DFT results

[r2SCAN] Pt2LuLa (Amm2): calculated density = 12.71 g cm⁻³, average nearest-neighbor distance = 2.922 angstrom, unit-cell parameter a = 4.501 angstrom, b = 3.824 angstrom, c-axis lattice parameter = 10.69 angstrom, avg. NN distance at the Lu site (7 neighbors) = 3.004 angstrom
[r2SCAN] Nb3Pd (Pm-3n): calculated density = 9.244 g cm⁻³, average nearest-neighbor distance = 2.662 angstrom, unit-cell parameter a = 5.172 angstrom, average distance from Pd to its 12 nearest neighbors = 2.891 angstrom
[r2SCAN] In2C3 (C2/m): calculated density = 5.508 g cm⁻³, average nearest-neighbor distance = 1.685 angstrom, unit-cell parameter a = 6.165 angstrom, b = 5.359 angstrom, c-axis lattice parameter = 5.594 angstrom, conventional unit cell angle β = 119.9 °
[r2SCAN] BaPdAlSi2 (I-4m2): calculated density = 5.388 g cm⁻³, average nearest-neighbor distance = 2.720 angstrom, unit-cell parameter a = 4.336 angstrom, c-axis lattice parameter = 10.72 angstrom, avg. NN distance at the Ba site (16 neighbors) = 3.389 angstrom
[r2SCAN] Zn2PdLaSi (I4mm): calculated density = 7.064 g cm⁻³, average nearest-neighbor distance = 2.626 angstrom, unit-cell parameter a = 4.200 angstrom, c-axis lattice parameter = 10.77 angstrom, avg. NN distance at the Zn site (4 neighbors) = 2.571 angstrom
[r2SCAN+D3(BJ)] ordered CdBr1.25Cl0.75 (Pm): calculated density = 4.803 g cm⁻³, average nearest-neighbor distance = 2.706 angstrom, unit-cell parameter a = 6.797 angstrom, b = 3.937 angstrom, c-axis lattice parameter = 12.52 angstrom, conventional unit cell angle β = 99.58 °
[r2SCAN] V2Zr2CN3 (Cmmm): calculated density = 6.511 g cm⁻³, average nearest-neighbor distance = 2.120 angstrom, unit-cell parameter a = 6.248 angstrom, b = 8.808 angstrom, c-axis lattice parameter = 3.136 angstrom, avg. NN distance at the Zr site (6 neighbors) = 2.211 angstrom
[PBEsol] Zn5Al3P4 (Cm): calculated density = 4.620 g cm⁻³, average nearest-neighbor distance = 2.500 angstrom, unit-cell parameter a = 22.25 angstrom, b = 3.202 angstrom, c-axis lattice parameter = 5.538 angstrom, conventional unit cell angle β = 104.4 °
[r2SCAN] AlKSi (P-6m2): calculated density = 1.838 g cm⁻³, c-axis lattice parameter = 5.507 angstrom
[HSE06] ordered ZnS0.5Te0.5 (R3m): calculated density = 4.955 g cm⁻³, average nearest-neighbor distance = 2.449 angstrom, unit-cell parameter a = 4.098 angstrom, c-axis lattice parameter = 40.16 angstrom, avg. NN distance at the Zn site (4 neighbors) = 2.514 angstrom
[r2SCAN] In3NAs2 (P3m1): calculated density = 5.906 g cm⁻³, average nearest-neighbor distance = 2.416 angstrom, unit-cell parameter a = 4.054 angstrom, c-axis lattice parameter = 20.08 angstrom, avg. NN distance at the As site (4 neighbors) = 2.583 angstrom
[r2SCAN] Au2SrSiSSe3 (P1): calculated density = 6.124 g cm⁻³, average nearest-neighbor distance = 2.369 angstrom, unit-cell parameter a = 6.469 angstrom, b = 6.492 angstrom, c-axis lattice parameter = 6.565 angstrom, avg. NN distance at the Au site (5 neighbors) = 2.892 angstrom
[rVV10] Ge2NiH6 (P-3m1): calculated density = 3.840 g cm⁻³, average nearest-neighbor distance = 1.693 angstrom, unit-cell parameter a = 5.271 angstrom, c-axis lattice parameter = 3.774 angstrom, avg. NN distance at the H site (2 neighbors) = 1.773 angstrom
[r2SCAN] HfO2 (C2/m): calculated density = 8.138 g cm⁻³, average nearest-neighbor distance = 1.984 angstrom, unit-cell parameter a = 13.08 angstrom, b = 3.950 angstrom, c-axis lattice parameter = 6.961 angstrom, conventional unit cell angle β = 107.1 ° [experiment: HfO2 (phase not stated): density = 10.01 g/cm³]
[r2SCAN] GaNaS2 (P-3m1): calculated density = 3.522 g cm⁻³, average nearest-neighbor distance = 2.571 angstrom, unit-cell parameter a = 3.594 angstrom, c-axis lattice parameter = 6.611 angstrom, avg. NN distance at the Ga site (6 neighbors) = 2.479 angstrom
[r2SCAN] NiRh2W (I4/mmm): calculated density = 13.91 g cm⁻³, average nearest-neighbor distance = 2.649 angstrom, unit-cell parameter a = 3.816 angstrom, c-axis lattice parameter = 7.347 angstrom, avg. NN distance at the Rh site (12 neighbors) = 2.665 angstrom